Relaxed structures from a DFT study of Si on C's site near the interface of SiO2 on 4H-SiC(1-100)

They can include metastable forms and reference structures, such as a clean host or a free molecule. Learned potentials proposed many of the starting structures, and made any amorphous part.

A periodic cell (C79H4O69Si113, charge -2), relaxed in HSE06:
265
Lattice="12.3112 0 0 0 10.0772 0 -0.1149 0.7693 25.09" pbc="T T T"
Si 7.57 5.204 0.091
Si 4.499 5.306 0.232
C 1.45 7.201 0.248
C 4.553 7.193 0.246
H 3.011 10.033 0.213
Si 1.436 5.315 0.334
C 10.698 7.051 0.34
Si 10.685 5.171 0.386
C 6.036 4.577 1.054
Si 6.172 7.763 1.149
Si 9.089 7.805 1.098
Si 6.053 2.703 1.155
Si 9.146 2.736 1.249
Si 12.253 2.671 1.184
Si 2.988 2.805 1.156
C 9.094 4.572 1.151
C 12.259 4.556 1.195
C 2.983 4.691 1.214
Si 3.02 7.771 1.159
Si 12.22 7.771 1.163
C 3.004 9.642 1.24
C 6.109 9.687 1.247
C 9.172 9.724 1.238
C 12.197 9.655 1.225
C 4.499 2.121 2.04
Si 1.459 0.207 2.063
Si 4.554 0.219 2.062
Si 7.627 0.211 2.117
Si 10.684 0.218 2.126
C 1.486 2.102 2.057
C 7.596 2.111 2.09
C 10.713 2.114 2.105
Si 6.065 5.252 2.876
Si 9.121 5.257 2.902
C 9.158 7.141 2.935
C 12.231 7.121 2.944
Si 12.233 5.222 2.957
Si 2.998 5.27 2.97
C 6.04 7.13 2.989
C 2.991 7.154 2.961
Si 1.467 2.724 3.831
Si 4.524 2.731 3.812
Si 7.609 2.734 3.832
Si 10.699 2.735 3.848
C 4.537 4.615 3.827
C 7.599 4.618 3.816
C 10.677 4.62 3.831
Si 7.609 7.745 3.807
Si 10.684 7.747 3.821
Si 1.454 7.762 3.833
Si 4.535 7.765 3.84
C 1.461 4.613 3.865
C 7.626 9.64 3.877
C 10.698 9.64 3.882
C 1.452 9.652 3.85
C 4.538 9.658 3.853
Si 2.999 0.2 4.719
Si 6.081 0.201 4.718
Si 9.16 0.198 4.741
Si 12.234 0.201 4.736
C 2.995 2.097 4.724
C 6.07 2.098 4.705
C 9.158 2.098 4.733
C 12.237 2.1 4.733
Si 1.459 5.243 5.626
Si 4.542 5.247 5.592
Si 7.616 5.248 5.582
Si 10.692 5.247 5.595
C 1.46 7.136 5.631
C 4.53 7.139 5.636
C 7.63 7.137 5.612
C 10.704 7.136 5.622
Si 2.997 2.72 6.48
Si 6.083 2.72 6.459
Si 9.167 2.722 6.492
Si 12.233 2.723 6.491
C 3.007 4.609 6.514
C 6.078 4.608 6.476
C 9.162 4.611 6.492
C 12.222 4.612 6.513
Si 3.003 7.755 6.51
Si 6.09 7.757 6.48
Si 9.166 7.758 6.493
Si 12.232 7.757 6.509
C 2.997 9.646 6.508
C 6.09 9.646 6.501
C 9.175 9.648 6.523
C 12.239 9.645 6.52
C 4.547 2.091 7.337
C 1.451 2.093 7.375
C 7.623 2.093 7.362
C 10.709 2.102 7.41
Si 1.462 10.276 7.388
Si 4.548 10.271 7.36
Si 7.632 10.276 7.375
Si 10.71 10.28 7.404
Si 6.086 5.237 8.232
Si 3.014 5.235 8.288
Si 9.173 5.241 8.26
Si 12.223 5.238 8.284
C 3.016 7.128 8.302
C 6.109 7.128 8.26
C 9.178 7.133 8.281
C 12.236 7.13 8.305
Si 1.448 2.708 9.131
Si 4.557 2.714 9.078
Si 7.629 2.717 9.117
C 7.621 4.605 9.101
Si 4.587 7.741 9.148
C 4.561 9.625 9.134
Si 10.716 2.723 9.187
C 1.451 4.597 9.161
C 4.574 4.603 9.175
C 10.691 4.614 9.219
Si 1.473 7.752 9.168
Si 7.642 7.757 9.153
Si 10.697 7.758 9.188
C 1.464 9.639 9.174
C 7.649 9.643 9.156
C 10.725 9.648 9.192
C 3.016 2.054 9.916
C 6.076 2.077 9.958
C 9.161 2.086 10.024
Si 3.026 10.235 10.011
Si 6.097 10.271 9.993
C 12.262 2.105 10.121
Si 9.185 10.282 10.05
Si 12.257 10.278 10.097
Si 7.623 5.24 10.838
Si 1.452 5.242 10.918
C 1.487 7.132 10.95
C 4.641 7.119 10.94
C 7.655 7.14 10.942
Si 4.622 5.226 10.975
Si 10.689 5.262 11.016
C 10.685 7.157 11
Si 3.006 2.704 11.606
Si 6.042 2.679 11.701
C 3.006 4.592 11.742
Si 9.182 2.688 11.787
C 9.095 4.567 11.778
Si 3.085 7.701 11.775
Si 6.152 7.809 11.835
Si 12.252 7.766 11.819
C 3.051 9.574 11.797
C 6.115 9.683 11.764
C 9.2 9.702 11.847
Si -0.041 2.755 11.929
C 6.184 4.552 11.852
C 12.238 4.652 11.93
Si 9.151 7.825 11.869
C -0.038 9.631 11.904
C 4.489 2.098 12.579
C 7.577 2.122 12.631
Si 4.569 10.286 12.644
C 1.591 2.056 12.663
C 10.706 2.091 12.72
Si 1.557 10.225 12.706
Si 7.625 10.332 12.672
Si 10.743 10.296 12.803
O 8.678 4.939 13.134
O 3.26 6.929 13.23
O 12.202 7.102 13.319
Si 2.969 5.339 13.439
Si 7.139 4.443 13.5
O 6.372 7.51 13.466
O 8.96 7.567 13.501
Si 0.063 5.507 13.607
H 10.633 2.484 13.742
O 2.105 2.536 13.942
O 7.292 2.835 13.869
Si 3.747 2.785 14.11
H 4.613 9.841 14.051
O 1.546 5.257 14.183
O 1.766 9.73 14.242
O 7.595 9.723 14.19
O 3.983 4.408 14.312
Si 7.652 8.095 14.333
O 10.837 9.842 14.383
O 6.641 5.119 14.839
O 11.392 5.073 14.809
O 4.213 2.079 15.459
Si 1.818 8.99 15.679
O 2.841 7.724 15.759
O 7.69 7.797 15.921
O 0.291 8.514 15.945
Si 11.228 9.378 15.892
O 11.107 3.031 16.391
Si 11.389 4.625 16.36
Si 6.154 5.143 16.371
O 5.137 6.399 16.448
O 10.03 8.568 16.57
O 11.525 0.56 16.845
Si 4.059 7.522 16.828
O 2.341 10.059 16.791
Si 4.243 2.82 16.896
O 5.529 3.765 16.935
O 4.7 9.026 17.033
O 3.005 3.838 17.075
O 0.499 4.874 17.13
O 10.181 5.356 17.108
O 7.489 5.211 17.222
Si 8.584 8.268 17.23
Si 11.763 2.001 17.453
O 1.01 2.372 17.668
Si 3.678 10.121 17.726
Si 1.59 3.879 17.83
O 4.242 1.555 17.904
Si 8.847 5.442 18.017
O 7.926 9.559 17.979
O 3.388 7.112 18.239
O 8.744 7.055 18.322
O 11.121 2.204 18.907
O 8.921 4.263 19.129
O 3.375 9.566 19.211
O 1.893 4.269 19.358
Si 8.217 10.093 19.521
Si 3.63 7.995 19.589
O 9.817 9.751 19.589
O 8.021 1.666 19.745
O 5.156 7.775 20.007
O -0.008 8.358 19.984
Si 8.616 3.135 20.3
Si 11.375 2.19 20.514
O 7.264 9.204 20.504
Si 11.082 9.326 20.52
O 2.5 7.538 20.621
Si 1.286 4.395 20.858
O 0.565 5.849 20.936
O 11.737 0.675 20.955
O 0.22 3.191 21.008
Si 0.929 7.435 20.981
O 9.972 2.725 21.087
Si 6.323 7.985 21.146
O 6.965 6.492 21.277
O 7.768 3.999 21.378
O 10.409 8.425 21.617
O 2.466 4.183 21.967
Si 7.85 5.441 22.174
O 9.356 6.11 22.255
O 5.41 8.3 22.441
O 0.735 7.989 22.473
Si 9.607 7.663 22.751
O 8.127 8.287 22.89
O 2.982 9.009 23.216
Si 2.728 4.544 23.533
O 7.371 5.167 23.692
Si 1.439 8.823 23.663
Si 4.55 8.895 23.681
O 0.745 10.317 23.719
O 4.997 10.476 23.742
O 4.059 5.458 23.798
O 10.467 0.854 23.917
O 7.644 0.968 23.898
O 1.422 5.438 23.921
O 10.595 8.026 24.001
H 10.65 5.46 24.089
Si 7.513 8.177 24.52
Si 11.951 1.041 24.599
Si 6.163 1.082 24.624
O 2.822 3.291 24.596
Si 9.059 1.236 24.657
O 5.905 2.697 24.796
O 12.181 2.661 24.799
O 9.107 2.858 24.846

A periodic cell (C79H4O69Si113, charge +2), relaxed in HSE06:
265
Lattice="12.3112 0 0 0 10.0772 0 -0.1149 0.7693 25.09" pbc="T T T"
Si 7.599 4.872 0.064
Si 4.496 5.267 0.192
C 1.428 7.189 0.22
C 4.598 7.198 0.172
H 3.006 10.051 0.194
Si 10.687 5.074 0.345
Si 1.446 5.293 0.308
C 10.611 6.979 0.251
C 6.042 4.545 1.043
Si 2.988 2.805 1.129
Si 6.041 2.67 1.184
Si 12.267 2.659 1.172
C 9.116 4.5 1.152
C 12.262 4.555 1.174
C 2.998 4.698 1.196
Si 2.996 7.781 1.155
Si 12.266 7.792 1.222
Si 5.987 7.901 1.228
C 3.007 9.643 1.213
C 12.192 9.649 1.207
C 6.11 9.725 1.227
C 9.178 9.737 1.236
Si 9.164 2.665 1.279
Si 9.326 7.933 1.325
C 1.495 2.102 2.039
C 4.494 2.121 2.035
Si 1.469 0.211 2.069
Si 4.522 0.244 2.083
C 7.596 2.099 2.1
C 10.732 2.102 2.107
Si 7.622 0.23 2.157
Si 10.729 0.236 2.158
Si 6.089 5.216 2.88
Si 9.147 5.208 2.922
C 6.116 7.127 2.901
C 9.185 7.122 2.943
C 12.246 7.112 2.946
C 3.019 7.153 2.928
Si 12.252 5.207 2.961
Si 3.013 5.262 2.965
Si 1.483 2.721 3.836
Si 4.534 2.729 3.829
C 1.48 4.611 3.846
C 4.561 4.619 3.806
C 7.617 4.616 3.809
C 10.695 4.611 3.821
Si 4.55 7.771 3.837
C 1.468 9.65 3.836
C 4.558 9.655 3.835
Si 7.622 2.724 3.864
Si 10.718 2.724 3.871
Si 1.485 7.765 3.85
Si 7.635 7.76 3.856
Si 10.739 7.754 3.885
C 7.641 9.637 3.879
C 10.712 9.636 3.881
Si 3.012 0.202 4.735
Si 6.09 0.204 4.746
C 3.01 2.095 4.714
C 6.081 2.096 4.703
C 9.173 2.095 4.731
C 12.256 2.097 4.725
Si 9.179 0.201 4.773
Si 12.259 0.203 4.76
Si 1.478 5.236 5.633
Si 4.564 5.237 5.601
Si 7.634 5.237 5.609
Si 10.71 5.234 5.617
C 1.483 7.131 5.614
C 4.569 7.133 5.592
C 7.649 7.128 5.602
C 10.721 7.125 5.625
Si 3.014 2.716 6.494
Si 6.097 2.715 6.483
Si 9.184 2.717 6.517
Si 12.252 2.718 6.508
C 3.027 4.606 6.496
C 6.096 4.603 6.469
C 9.179 4.605 6.487
C 12.243 4.607 6.502
Si 3.029 7.753 6.509
Si 6.109 7.757 6.497
Si 9.184 7.756 6.519
Si 12.26 7.754 6.528
C 3.018 9.64 6.495
C 6.105 9.642 6.497
C 9.19 9.642 6.522
C 12.257 9.64 6.515
C 4.561 2.086 7.333
C 1.471 2.088 7.367
C 7.638 2.088 7.36
C 10.726 2.097 7.405
Si 1.482 10.273 7.403
Si 4.562 10.27 7.378
Si 7.647 10.274 7.396
Si 10.729 10.277 7.423
Si 6.101 5.231 8.248
C 6.126 7.122 8.249
Si 3.033 5.229 8.295
Si 9.189 5.235 8.279
Si 12.241 5.233 8.297
C 3.04 7.123 8.277
C 9.193 7.127 8.276
C 12.254 7.125 8.295
Si 1.466 2.703 9.144
Si 4.572 2.71 9.094
Si 7.644 2.713 9.136
C 1.47 4.593 9.149
C 7.636 4.6 9.096
C 4.576 9.62 9.13
Si 10.733 2.719 9.203
C 4.588 4.599 9.167
C 10.708 4.61 9.213
Si 1.495 7.749 9.169
Si 4.603 7.737 9.156
Si 7.656 7.754 9.166
Si 10.713 7.755 9.2
C 1.481 9.635 9.167
C 7.663 9.638 9.153
C 10.74 9.643 9.188
C 3.031 2.049 9.914
C 6.09 2.072 9.957
C 9.177 2.083 10.023
Si 3.042 10.231 10.024
Si 6.111 10.268 10.006
C -0.033 2.102 10.115
Si -0.039 10.276 10.105
Si 9.199 10.279 10.062
Si 7.635 5.236 10.849
Si 1.47 5.237 10.922
C 1.505 7.128 10.934
C 4.653 7.114 10.93
C 7.668 7.135 10.936
Si 4.635 5.221 10.986
Si 10.704 5.259 11.026
C 10.698 7.153 10.994
Si 3.02 2.699 11.615
Si 6.054 2.674 11.715
C 3.021 4.588 11.738
Si 9.196 2.684 11.799
C 6.195 4.547 11.849
C 9.108 4.563 11.779
Si 3.099 7.697 11.779
Si -0.042 7.767 11.813
Si 6.163 7.805 11.836
C 3.062 9.568 11.796
C 6.126 9.677 11.764
C 9.21 9.698 11.845
Si -0.025 2.753 11.937
C -0.055 4.649 11.918
Si 9.163 7.822 11.875
C -0.028 9.629 11.895
C 4.501 2.09 12.58
C 7.59 2.117 12.635
C 1.603 2.05 12.663
C 10.722 2.088 12.718
Si 1.564 10.219 12.708
Si 4.58 10.279 12.654
Si 7.636 10.327 12.682
Si 10.753 10.294 12.805
O 8.684 4.94 13.128
O 3.277 6.923 13.225
O 12.229 7.103 13.306
Si 2.984 5.333 13.447
Si 7.147 4.442 13.511
O 6.377 7.495 13.456
O 8.965 7.558 13.498
Si 0.081 5.509 13.599
H 10.651 2.48 13.742
O 2.115 2.531 13.937
O 7.299 2.832 13.868
Si 3.758 2.775 14.118
H 4.623 9.827 14.057
O 1.558 5.249 14.18
O 1.753 9.704 14.232
O 7.599 9.709 14.19
O 3.999 4.399 14.311
Si 7.652 8.081 14.33
O 10.829 9.832 14.376
O 6.64 5.12 14.843
O 11.385 5.075 14.773
O 4.213 2.065 15.466
Si 1.786 8.977 15.676
O 2.81 7.712 15.772
O 7.67 7.778 15.917
Si 11.205 9.384 15.892
O 0.259 8.507 15.952
Si 11.377 4.641 16.325
O 11.087 3.049 16.369
Si 6.132 5.138 16.369
O 5.113 6.393 16.456
O 9.985 8.617 16.588
O 11.515 0.569 16.838
Si 4.033 7.512 16.829
O 2.308 10.062 16.774
Si 4.234 2.816 16.898
O 5.521 3.759 16.943
O 2.996 3.841 17.066
O 0.484 4.891 17.103
O 10.168 5.39 17.059
O 4.664 9.014 17.07
O 7.46 5.221 17.236
Si 8.546 8.268 17.221
Si 11.745 2.017 17.42
O 0.985 2.388 17.672
Si 3.636 10.132 17.71
Si 1.573 3.894 17.793
O 4.214 1.555 17.915
Si 8.843 5.459 17.968
O 7.819 9.526 17.992
O 3.368 7.091 18.255
O 8.73 7.062 18.327
O 11.083 2.218 18.878
O 8.948 4.275 19.09
O 3.291 9.581 19.202
O 1.857 4.3 19.334
O 9.748 9.769 19.537
Si 8.15 10.113 19.483
Si 3.51 8.018 19.567
O 7.972 1.68 19.728
O 12.095 8.261 20.043
O 5.004 7.818 20.143
Si 8.625 3.141 20.22
Si 11.355 2.195 20.467
Si 10.982 9.37 20.487
O 2.368 7.569 20.6
O 7.244 9.229 20.571
Si 1.259 4.369 20.82
O 11.712 0.672 20.912
O 0.209 3.16 21.012
O 0.5 5.802 20.984
Si 0.817 7.388 20.967
O 9.947 2.717 21.067
Si 6.249 8.039 21.118
O 7.786 4.05 21.308
O 6.991 6.606 21.343
O 10.186 8.695 21.704
O 2.458 4.169 21.935
Si 7.856 5.458 22.09
O 9.328 6.216 22.288
O 0.631 7.961 22.477
O 5.568 8.327 22.59
Si 9.632 7.725 22.775
O 2.938 8.968 23.152
O 8.253 8.33 23.438
Si 2.726 4.527 23.479
O 7.393 5.096 23.621
Si 1.383 8.808 23.605
Si 4.479 8.928 23.607
O 0.741 10.313 23.704
O 4.067 5.451 23.768
O 4.956 10.487 23.767
O 10.454 0.829 23.917
O 1.436 5.435 23.903
O 7.613 0.857 23.953
H 10.634 5.42 24.03
O 10.679 8.049 24.024
Si 11.951 1.044 24.57
Si 6.127 1.133 24.598
Si 9.051 1.226 24.625
O 2.836 3.292 24.575
O 5.924 2.731 24.782
O 12.163 2.657 24.786
O 9.062 2.833 24.847
Si 7.633 7.859 24.84

A periodic cell (C79H4O69Si113), relaxed in HSE06:
265
Lattice="12.3112 0 0 0 10.0772 0 -0.1149 0.7693 25.09" pbc="T T T"
Si 7.613 4.964 0.1
Si 4.492 5.288 0.203
C 1.455 7.194 0.227
C 4.493 7.204 0.184
H 3.004 10.047 0.206
Si 1.452 5.305 0.322
Si 10.724 5.143 0.388
C 10.77 7.031 0.37
C 6.044 4.549 1.048
Si 2.992 2.803 1.145
Si 2.987 7.776 1.144
Si 5.98 7.864 1.109
Si 6.05 2.679 1.173
Si 12.275 2.66 1.183
C 9.136 4.515 1.159
C 12.284 4.542 1.194
C 3.001 4.691 1.204
Si 9.3 7.833 1.234
Si 12.274 7.767 1.188
C 3.006 9.644 1.227
C 12.213 9.647 1.221
C 6.094 9.721 1.234
Si 9.178 2.683 1.271
C 9.201 9.716 1.252
C 4.501 2.122 2.038
Si 1.47 0.208 2.068
Si 4.533 0.239 2.074
Si 7.636 0.205 2.129
Si 10.724 0.217 2.144
C 1.503 2.098 2.052
C 7.605 2.094 2.09
C 10.741 2.096 2.111
Si 6.092 5.225 2.866
Si 9.154 5.221 2.921
C 6.109 7.13 2.866
C 3.017 7.151 2.934
Si 12.263 5.21 2.963
Si 3.017 5.264 2.964
C 9.193 7.12 2.962
C 12.265 7.111 2.952
Si 1.489 2.718 3.834
Si 4.541 2.728 3.82
Si 7.627 2.719 3.844
C 4.565 4.617 3.811
C 7.619 4.609 3.808
C 10.705 4.606 3.829
Si 7.64 7.746 3.812
Si 1.485 7.758 3.843
Si 4.566 7.763 3.805
C 1.474 9.647 3.845
C 4.561 9.652 3.838
Si 10.724 2.721 3.86
C 1.488 4.606 3.859
Si 10.731 7.739 3.855
C 7.643 9.632 3.872
C 10.72 9.629 3.885
Si 3.019 0.195 4.725
Si 6.097 0.197 4.726
Si 12.259 0.195 4.748
C 3.018 2.091 4.718
C 6.086 2.091 4.702
C 9.177 2.09 4.728
C 12.261 2.092 4.73
Si 9.182 0.191 4.751
Si 1.484 5.235 5.629
Si 4.569 5.237 5.59
Si 7.637 5.236 5.591
Si 10.717 5.235 5.606
C 1.489 7.129 5.623
C 4.574 7.132 5.587
C 7.647 7.127 5.591
C 10.729 7.124 5.625
Si 3.02 2.713 6.484
Si 6.103 2.712 6.467
Si 9.188 2.713 6.5
Si 12.256 2.715 6.498
C 3.034 4.604 6.502
C 6.1 4.599 6.469
C 9.183 4.603 6.486
C 12.247 4.604 6.507
Si 3.036 7.749 6.496
Si 12.261 7.749 6.518
Si 6.114 7.753 6.479
Si 9.187 7.75 6.496
C 3.023 9.638 6.498
C 6.11 9.64 6.494
C 9.193 9.639 6.517
C 12.261 9.637 6.517
C 4.567 2.083 7.333
C 1.476 2.086 7.368
C 7.643 2.085 7.357
C 10.729 2.094 7.404
Si 1.486 10.269 7.391
Si 4.568 10.266 7.365
Si 7.652 10.27 7.38
Si 10.731 10.272 7.408
Si 6.106 5.229 8.236
C 6.129 7.121 8.246
Si 3.038 5.227 8.287
Si 9.192 5.233 8.265
Si 12.244 5.23 8.288
C 3.045 7.121 8.278
C 9.194 7.126 8.271
C 12.258 7.123 8.298
Si 1.47 2.701 9.133
Si 4.577 2.708 9.083
Si 7.647 2.711 9.123
C 7.64 4.598 9.095
Si 4.608 7.735 9.146
C 4.581 9.618 9.128
C 7.666 9.636 9.149
Si 10.735 2.716 9.19
C 1.474 4.591 9.15
C 4.594 4.597 9.168
C 10.711 4.608 9.212
Si 1.499 7.746 9.161
Si 7.66 7.751 9.153
Si 10.715 7.751 9.188
C 1.485 9.632 9.166
C 10.742 9.641 9.185
C 3.036 2.047 9.911
C 6.094 2.071 9.955
C 9.18 2.081 10.02
Si 3.046 10.228 10.013
Si 6.115 10.265 9.996
C -0.03 2.099 10.111
Si -0.037 10.273 10.094
Si 9.202 10.276 10.051
Si 7.638 5.234 10.84
Si 1.472 5.236 10.914
C 1.508 7.126 10.934
C 4.657 7.113 10.929
C 7.67 7.134 10.934
Si 4.639 5.219 10.977
Si 10.706 5.257 11.016
C 10.7 7.151 10.992
Si 3.023 2.698 11.606
Si 6.058 2.674 11.705
C 3.024 4.586 11.736
Si 9.198 2.683 11.789
C 6.199 4.547 11.848
C 9.111 4.562 11.776
Si 3.102 7.695 11.772
Si -0.041 7.763 11.807
Si 6.167 7.804 11.831
C 3.066 9.567 11.793
C 6.129 9.677 11.76
C 9.213 9.696 11.84
Si -0.024 2.75 11.925
C -0.054 4.647 11.918
Si 9.165 7.82 11.869
C -0.026 9.626 11.891
C 4.504 2.09 12.577
C 7.593 2.117 12.63
Si 4.583 10.279 12.645
C 1.606 2.049 12.655
C 10.724 2.087 12.713
Si 1.566 10.218 12.698
Si 7.639 10.327 12.672
Si 10.755 10.291 12.797
O 8.689 4.937 13.129
O 3.278 6.922 13.223
O 12.228 7.099 13.304
Si 2.985 5.332 13.438
Si 7.15 4.441 13.505
O 6.381 7.5 13.457
O 8.968 7.561 13.497
Si 0.081 5.505 13.597
H 10.655 2.479 13.736
O 2.116 2.528 13.932
O 7.304 2.831 13.866
Si 3.758 2.776 14.11
H 4.626 9.832 14.051
O 1.56 5.249 14.177
O 1.749 9.709 14.227
O 7.604 9.716 14.185
O 3.998 4.399 14.308
Si 7.656 8.088 14.33
O 10.83 9.832 14.371
O 6.648 5.116 14.843
O 11.395 5.076 14.784
O 4.207 2.071 15.464
Si 1.785 8.981 15.669
O 2.809 7.717 15.762
O 7.674 7.794 15.919
O 0.258 8.506 15.946
Si 11.206 9.388 15.889
Si 11.375 4.641 16.337
O 11.09 3.049 16.379
Si 6.131 5.143 16.366
O 5.107 6.396 16.442
O 9.984 8.629 16.59
O 11.53 0.576 16.822
Si 4.029 7.516 16.825
O 2.307 10.066 16.767
Si 4.226 2.821 16.896
O 5.514 3.764 16.936
O 2.99 3.845 17.07
O 0.479 4.892 17.122
O 10.155 5.382 17.061
O 4.662 9.019 17.055
O 7.45 5.234 17.242
Si 8.545 8.283 17.233
Si 11.747 2.015 17.433
O 0.988 2.39 17.676
Si 3.633 10.13 17.709
Si 1.571 3.897 17.815
O 4.21 1.556 17.908
Si 8.835 5.46 17.984
O 7.822 9.54 18.003
O 3.357 7.098 18.242
O 8.733 7.067 18.323
O 11.085 2.203 18.885
O 8.931 4.271 19.094
O 3.286 9.578 19.194
O 1.866 4.295 19.35
Si 8.134 10.113 19.517
Si 3.504 8.011 19.573
O 9.73 9.766 19.562
O 7.962 1.689 19.754
O 5.004 7.808 20.11
O 12.049 8.246 20.082
Si 8.612 3.156 20.259
Si 11.351 2.181 20.482
O 2.339 7.566 20.573
O 7.203 9.231 20.567
Si 10.939 9.353 20.553
Si 1.261 4.363 20.845
O 11.696 0.662 20.926
O 0.217 3.144 21.001
O 0.497 5.791 20.985
Si 0.796 7.384 20.994
O 9.951 2.727 21.069
Si 6.225 8.025 21.142
O 7.796 4.074 21.339
O 6.961 6.587 21.324
O 10.124 8.717 21.755
O 2.456 4.163 21.953
Si 7.859 5.495 22.137
O 9.319 6.251 22.302
O 0.638 7.952 22.493
O 5.474 8.302 22.559
Si 9.565 7.767 22.873
O 2.913 9.011 23.126
O 8.109 8.305 23.37
Si 2.728 4.526 23.506
Si 1.378 8.81 23.632
Si 4.442 8.919 23.628
O 7.39 5.14 23.656
O 0.725 10.312 23.703
O 4.069 5.443 23.778
O 4.969 10.47 23.766
O 10.457 0.845 23.925
O 1.436 5.433 23.914
O 7.619 0.864 23.97
O 10.653 8.056 24.048
H 10.664 5.482 24.073
Si 11.949 1.04 24.594
Si 6.128 1.122 24.615
O 2.833 3.285 24.588
Si 9.057 1.215 24.663
O 5.913 2.727 24.776
O 12.178 2.657 24.796
O 9.072 2.832 24.85
Si 7.591 7.955 24.903
